r2SCAN+rVV10 gives a surface Ta atom (bonded to 5 N, and to O of the adsorbate; 0.5 Å below the adsorbate-free surface's top heavy atom; one of 2 alike) beside the adsorbed product of the step MoO2Cl2 → MoO2Cl* + Cl* on bare, distorted (100) surface of cubic TaN (areal coverage of 0.65 per square nanometer) (remark: the thin slab distorts; the surface is metastable, as it has a lower form; the program warned about the relaxation's electronic state; the product may have lower forms) a minimum Ta–N bond length of 2.16 Å, a longest Ta–N bond of 2.33 Å and a length of the Ta-O bond to the adsorbed species of 1.92 Å.